| formula | space group | case | theory | remark | result |
|---|---|---|---|---|---|
| BaPd2Bi2 | No. 11 | - | r²SCAN | - | density 9.62 g/cm3; energy relative to the most stable decomposition products -60 meV/atom; cohesive energy (E_coh) 3.66 eV atom⁻¹; DOS at EF 0.50 per eV per atom |
| Rb2W3Mo3S6 | No. 174 | - | r²SCAN | - | volume per atom 22.8 A^3/atom |
| NaSr2YSe4 | No. 65 | - | r²SCAN | - | magnetic moment 0.00 Bohr magnetons per atom |
| CsFeF4 | No. 123 | - | r²SCAN | - | formation enthalpy -2.83 eV atom⁻¹ |
| Pb3Re2O8F4 | No. 5 | - | r2SCAN+rVV10 | - | volume per atom 16.0 A^3/atom |
| La2MgRu3 | No. 194 | - | r²SCAN | - | calculated band gap 0.00 eV |
| MoTcF6 | No. 123 | - | r2SCAN+U | - | volume per atom 16.9 A^3/atom |
| NaV2O4 | P2/c | - | r2SCAN+rVV10 | the magnetic order is undecided | magnetic moment 0.43 Bohr magnetons per atom |
| Ba2NiPoO6 | Fm-3m | - | r2SCAN+U | - | calculated minimum vertical gap between the valence and conduction bands 0.06 eV |
| Rh3TeBr7 | No. 156 | - | r2SCAN+rVV10 | - | magnetic moment 0.00 Bohr magnetons per atom |
| Y2Co2Br | No. 194 | - | r²SCAN | - | volume per atom 22.0 A^3/atom |
| LaLuF6 | No. 11 | without spin polarization | r²SCAN | - | density 6.89 g/cm3; cohesive energy (E_coh) 6.12 eV atom⁻¹ |